Computed values

InAl₃PAs₃(112̄0) surface (P3m1), 10.1 Å film by N12 => calculated energy gap 1.41 eV
Ba2Sr2Ga12Al3In (I4mm) by GGA-PBEsol => average volume per atom 22.2 A^3/atom
CrCoP (Pnma) by HSE => electronic DOS in a window of about ±0.4 eV centered on the Fermi energy 0.219 states/eV per atom, spin polarization near the Fermi level -19.11 %, maximum atom-resolved spin moment 2.946 μ_B
Rb2ZrBr6, (111) film, about 12 Å thick (on the ordered crystal's own axes), with Cs for the outermost Rb by HSE => calculated lowest direct band-gap energy E_dir 3.962 eV
Au₇Ag₅ (C2/m), neutral V_Ag defect (next to 4 Ag and 8 Au), 36-atom cell, Au-rich by r2SCAN-L (remark: doubtful: it includes the strain energy of another functional's geometry) => defect formation energy 0.42 eV
Rb₂PtH₆(110) surface (Fm3̄m), 6.0 Å film by GGA-PBEsol => IP 5.36 eV
Sc₅Pd₄Al(110) surface (P4/mmm), 9.3 Å film by BEEF-vdW => electronic DOS in a window of about ±0.2 eV centered on the Fermi energy 0.681 states/eV per atom
Ge₂TeS₂ (Cc) by SCAN+rVV10 => calculated maximum bandgap in the neighbourhood of the Fermi energy 1.659 eV, calculated energy gap between occupied and unoccupied states 1.659 eV